formula	symmetry	functional	remark	result	experimental value
HoIr2Sn2	I4/mmm	DFT (PBEsol)	-	D_calc 12.50 g/cc; mean nearest-neighbor separation 2.738 Å; lattice parameter along the a axis 4.308 Å; cell length c 11.26 Å; Ir-site bond length averaged over the 4 nearest neighbours 2.587 Å	-
Ti4MoCN4	R3m	DFT (PBE)	-	D_calc 6.027 g/cc; mean nearest-neighbor separation 2.121 Å; lattice parameter along the a axis 3.016 Å; cell length c 37.31 Å; Mo-site bond length averaged over the 6 nearest neighbours 2.189 Å	-
LaScAl2O6	R32	r2SCAN meta-GGA	-	D_calc 5.405 g/cc; mean nearest-neighbor separation 1.962 Å; lattice parameter along the a axis 5.254 Å; cell length c 12.87 Å; Sc-site bond length averaged over the 3 nearest neighbours 2.113 Å	-
MgZn3O4	Pm	DFT (PBEsol)	-	D_calc 4.980 g/cc; mean nearest-neighbor separation 1.971 Å	-
RbBiTe2	P63/mmc	DFT (PBEsol)	-	D_calc 6.048 g/cc; mean nearest-neighbor separation 3.261 Å; lattice parameter along the a axis 4.527 Å; cell length c 17.00 Å; Bi-site bond length averaged over the 6 nearest neighbours 3.140 Å	-
GeSe	P63/mmc	rVV10	-	D_calc 5.209 g/cc; mean nearest-neighbor separation 2.895 Å; lattice parameter along the a axis 3.987 Å; cell length c 7.020 Å; shortest Ge nearest-neighbor distance 2.895 Å	GeSe (orthorhombic, Pnma): density = 5.52 g/cm³
MoReSe4	Cm	PBE+D3(BJ)	-	D_calc 8.457 g/cc; mean nearest-neighbor separation 2.513 Å; lattice parameter along the a axis 12.93 Å; unit-cell edge length b 3.233 Å; cell length c 5.686 Å; lattice angle β of the conventional cell 98.78 °	-
In2AlPAs2	I-4m2	DFT (PBE)	-	D_calc 4.590 g/cc; mean nearest-neighbor separation 2.542 Å; lattice parameter along the a axis 4.209 Å; cell length c 17.87 Å; Al-site bond length averaged over the 4 nearest neighbours 2.504 Å	-
alpha-MoB2	P6/mmm	DFT (PBE)	-	D_calc 7.401 g/cc; mean nearest-neighbor separation 1.969 Å; lattice parameter along the a axis 3.025 Å; cell length c 3.328 Å; shortest Mo nearest-neighbor distance 2.412 Å	density = 7.78 g/cm³ (AlB2 type, X-ray density), a = 3.05, c = 3.11 Å (C32)
MnCr2O4	F-43m	DFT (PBEsol)	-	D_calc 5.068 g/cc; mean nearest-neighbor separation 1.988 Å; lattice parameter along the a axis 8.360 Å; Cr-site bond length averaged over the 6 nearest neighbours 1.986 Å	MnCr2O4 (cubic, Fd-3m): density = 4.97 g/cm³ (293 K)
PrMn3C2	P6/mmm	DFT (PBE)	doubtful	D_calc 8.475 g/cc; mean nearest-neighbor separation 2.156 Å; lattice parameter along the a axis 5.209 Å; cell length c 2.750 Å; Mn-site bond length averaged over the 4 nearest neighbours 2.037 Å	-
Ba2P	R-3m	r²SCAN+D3(BJ)	-	D_calc 3.401 g/cc; mean nearest-neighbor separation 3.169 Å; lattice parameter along the a axis 4.623 Å; cell length c 24.19 Å; P-site bond length averaged over the 6 nearest neighbours 3.169 Å	-